At the r²SCAN level, InAlN2 (space group Pmn21) shows a volume of 12.7 Å³ per atom.

At the HSE06 level, InB3Sb2As2 (space group Amm2) (-3% biaxial strain in the (001) plane) shows a volume of 18.5 Å³ per atom.

According to PBEsol, ZnHg4Se2Te3 (space group I-4m2, No. 119) has a volume of 30.9 Å³ per atom.

According to PET-MAD-S 1.6 (machine-learned potential), Zn2GaAl3O8 (space group R-3m, No. 166) has a volume of 9.6 Å³ per atom.